First-principles data

Q: What does r2SCAN+U give for Ni2InGaO5 (P-1)?
A: The formation energy per atom is -1.67 eV atom⁻¹.

Q: What does r2SCAN give for Hf3WN6 (P2221)?
A: The formation energy per atom is -1.47 eV atom⁻¹.

Task: estimate the r2SCAN result for Mn5Ga3 (P4/mmm).
Answer: formation energy per atom -0.19 eV atom⁻¹

Task: estimate the r2SCAN result for Pa2AlC2 (Cmcm).
Answer: formation energy per atom -0.41 eV atom⁻¹

Q: What does r2SCAN give for Al2N (Pc)?
A: The formation energy per atom is -1.04 eV atom⁻¹.

Q: What does r2SCAN give for GeIr2O5 (Cmcm)?
A: The formation energy per atom is -0.99 eV atom⁻¹.

Q: What does r2SCAN give for Au7Sn2C (Cmce)?
A: The formation energy per atom is 0.04 eV atom⁻¹.

Task: estimate the r2SCAN+rVV10 result for GaS2 (Cc).
Answer: formation energy per atom -0.54 eV atom⁻¹

Task: estimate the r2SCAN result for PdB (P2/m).
Answer: formation energy per atom -0.08 eV atom⁻¹

Task: estimate the r2SCAN+U result for FeScRuO5 (P-1).
Answer: formation energy per atom -2.14 eV atom⁻¹

Task: estimate the r2SCAN result for CoPd17Ge3Si6 (Amm2).
Answer: formation energy per atom -0.56 eV atom⁻¹

Q: What does r2SCAN give for ReMnB4 (P-6m2)?
A: The formation energy per atom is -0.34 eV atom⁻¹.

Task: estimate the rev-vdW-DF2 result for Hf5Te12 (C2/m) (no spin).
Answer: formation energy per atom -0.67 eV atom⁻¹

Task: estimate the r2SCAN result for Li5NiN2 (P6/mmm).
Answer: formation energy per atom -0.41 eV atom⁻¹

Task: estimate the r2SCAN result for Cu4Ti3O8 (R-3m).
Answer: formation energy per atom -2.10 eV atom⁻¹

Task: estimate the r2SCAN result for ScRhSi (Pnma).
Answer: formation energy per atom -1.17 eV atom⁻¹